First-principles data

According to GGA-PBEsol, AgSbAs2 (I-42d, no. 122) has a bulk modulus B of 59 GPa.
At the SevenNet-l3i5 (machine-learned potential) level, Ti4C2GeCd (P-6m2, no. 187) shows a bulk modulus B of 113 GPa.